DFT (r2SCAN) gives an O atom (bonded to 2 In and 1 Ga; 3.91 Å from the defect) at interstitial H (charge -1; as H on metal; nearest metals Zn at 1.6 Å, Ga at 1.8 Å, In at 3.0 Å, In at 3.2 Å and Zn at 3.3 Å) in amorphous oxide with a metal composition of In:Ga:Zn = 2:1:1 (remark: such values missed their lab check; a learned potential made the glass; usually not the lowest form at this charge) a ¹⁷O quadrupole coupling C_Q (eQV_zz/h) of 5.33 MHz and an EFG tensor asymmetry of 0.42.
r²SCAN+rVV10 gives a Mo atom (in MoO2; bonded to 2 O, and to 2 O of the surface) of the adsorbed product of the step O-H* + O-MoO2Cl* → (O)2MoO2* + HCl (earlier: MoO2Cl2 binds at O-H and loses Cl as HCl) on am-InGaZnO4 with a surface OH concentration of 6.9 per nm² (coverage = 0.86/nm2) (remark: one small patch, and a learned potential made the glass; the surface is metastable, as it has a lower form; the product may have lower forms) a min. Mo-O bond distance of 1.69 Å, a maximum Mo–O bond length of 1.73 Å, a shortest Mo(adsorbate)–O(surface) bond length of 1.84 Å, a Mo-O bond length to surface (max) of 1.85 Å and a z − z(top heavy atom of the adsorbate-free surface) of 0.1 Å.
r²SCAN+rVV10 + SOC gives O interstitial impurity inside a free-standing trigonal-prismatic (2H) MoS2 monolayer (remark: the same atoms are lower as another defect; such values missed their lab check) a (1+/0) thermodynamic transition level above the valence band edge of -0.31 eV, a (1+/0) thermodynamic transition level below the conduction band edge of 2.04 eV, a (+1/0) charge transition level relative to the vacuum level of -6.43 eV, a (0/1-) thermodynamic transition level above the valence band edge of 2.09 eV, a (0/1-) thermodynamic transition level below the conduction band edge of -0.37 eV and a (0/-1) charge transition level relative to the vacuum level of -4.03 eV.
transition-state theory with Eckart tunneling on ωB97M-V//ωB97X-D3(BJ) predicts that the protonolysis reaction TaF5(g) + N2H4(g) → Ta(NH2NH)F4(g) + HF(g) (remark: this method missed its lab check on rates; the pair may be trapped as a complex) has a log10 k_HPL at 100 °C (k in cm³/molecule/s) of -17.1, a log10 k_HPL at 200 °C (k in cm³/molecule/s) of -16.5, a log10 k_HPL at 300 °C (k in cm³/molecule/s) of -16.1 and a log10 k_HPL at 400 °C (k in cm³/molecule/s) of -15.8.
detailed balance with unit sticking on rev-vdW-DF2 gives C2H4 adsorbed on Co(0001) (remark: this method missed its lab check on binding energies) a log10 of the rate constant for desorption in s⁻¹ at 200 °C of 4.5, a log10 of the rate constant for desorption in s⁻¹ at 300 °C of 6.6 and a log10 of the rate constant for desorption in s⁻¹ at 400 °C of 8.0.
PW6B95-D3(BJ)//ωB97X-D3(BJ) predicts that the gas-phase oxidative addition RhCp + HI → RhHCpI (remark: the same calculation in ωB97M-V missed its lab check on activation energies) has an activation enthalpy ΔH‡ at 298 K for the triplet pathway from isolated reactants of -65.3 kJ mol⁻¹.
DFT (r2SCAN) predicts that an O atom (bonded to 1 In and 3 Zn; 3.72 Å from the defect) at an O vacancy holding two H (charge +2; as one H on metal and a hydroxyl; the missing O was bonded to 1 In and 2 Zn; nearest metals Zn at 1.9 Å, In at 2.2 Å, Zn at 2.4 Å, In at 3.1 Å and Zn at 3.6 Å) in amorphous oxide with a metal composition of In:Ga:Zn = 2:1:3 (remark: such values missed their lab check; a learned potential made the glass) has a ¹⁷O quadrupole coupling C_Q (eQV_zz/h) of 4.35 MHz and an EFG tensor asymmetry of 0.48.
optB88-vdW//rev-vdW-DF2 predicts that the surface reaction Al(CH3)3(ads) + RuF5(ads) → Al(CH3)3F(ads) + RuF4(ads) on Ru(0001) (remark: the same calculation in rev-vdW-DF2 missed its lab check; a lower path, on which other bonds change too, may exist; no saddle, as the path falls straight to the products; further bonds break past the saddle) has an energy barrier of the proposed pathway from the isolated adsorbed reactants of 0.27 eV.
transition-state theory on optB88-vdW//r²SCAN+rVV10 gives the reaction [C2H5O]* + Hf(OtBu)4 → OtBu* + [C2H5O]Hf(OtBu)3 (Hf(OtBu)4 = tetrakis(tert-butoxo)hafnium) at a full inhibitor layer of ethanol (bound by EtOH → C2H5O* + ½ H2; 4.7 per nm²) on bare Cu(111) surface (1.48 nm² supercell, gas pressure 10 Pa) (remark: not checked against measurements; a surface atom is drawn up, over an unknown barrier; no saddle was found; the products lie above the transition state; with estimated vibrations) a log10 of the site-normalised net rate (s⁻¹) at 150 °C, parallel reactions not considered of -10.3, a log10 of the site-normalised net rate (s⁻¹) at 250 °C, parallel reactions not considered of -8.1 and a log10 of the site-normalised net rate (s⁻¹) at 350 °C, parallel reactions not considered of -6.5.
ωB97M-V//ωB97X-D3(BJ) gives the gas-phase dissociative electron attachment e⁻ + PdMe → Pd + CH3⁻ (remark: not checked against measurements) a thermochemical threshold Eth(0 K) of 1.61 eV.
r²SCAN-D4//ωB97X-D3(BJ) gives SiCl3CH2SiCl2⁻ formation by electron attachment to gas-phase CH2(SiCl3)2 with loss of a neutral chlorine atom (parent molecule: bis(trichlorosilyl)methane) (remark: not checked against measurements) a thermochemical threshold Eth(0 K) of 2.12 eV.
r²SCAN+rVV10 gives Be-Hf co-doped h-BN-like AlN (16.7% Be, 16.7% Hf of cation sites), constrained to be planar (0 GPa, Al32Be8Hf8N48 quasirandom supercell, single configuration) a mean atomic charge of Al from Bader analysis of 2.52 e, a mean atomic charge of Be from Bader analysis of 1.74 e, a mean atomic charge of Hf from Bader analysis of 2.34 e and a mean atomic charge of N from Bader analysis of -2.36 e.
rev-vdW-DF2//r²SCAN+rVV10 gives HfCp(NMe2)3 adsorbed on bare Cu2O(111) (adsorbed without dissociation, 0.81/nm²) (remark: not checked against measurements; partly dissociated, with a bond stretched by over 18%; distant slab atoms move, so it may depend on the cell's size; the surface is metastable, as it has a lower form) an E_ads (negative for stable adsorption) of -2.77 eV.
ωB97M-V/C-PCM//B3LYP-D4 predicts that Si(OSiH3)2(OH)–CH3 + H3O⁺(aq) (Si–C acid hydrolysis, low-k OSG cluster model) (3 additional explicit water molecules, 1 M etchant, dissociative pathway) (remark: this method missed its lab check; the change with temperature is unreliable; probably too high, as the hydronium must stay beside the bond) has a log10 of the per-bond transition state theory rate in s⁻¹ at 80 °C in 1 M etchant of -17.3 and a log10 of the per-bond transition state theory rate in s⁻¹ at 160 °C in 1 M etchant of -13.6.
PBE0-D3(BJ) gives the gas-phase reaction Sn(NiPr2)4 → SnH(NiPr2)3 + iPrN=CMe2 a magnitude of the imaginary frequency at the transition state of 811 1/cm, a C-H distance of the breaking bond at the TS of 1.799 Å, a Sn-N distance of the breaking bond at the TS of 2.272 Å and a r‡(Sn···H), forming of 1.938 Å.
ωB97X-D3(BJ) predicts that gaseous BMeEt⁺ (singlet, cation of: ethyl(methyl)boron) has a Hirshfeld charge on B of 0.50 e, a sum of Hirshfeld atomic charges over the CH3 ligand of 0.23 e and a Hirshfeld fragment charge of C2H5 of 0.27 e.